matlockite-type SrFCl [P4/nmm], uniaxial strain ∥ [100]: +3%, transverse dimensions constant by LDA → electron effective mass 0.56 m0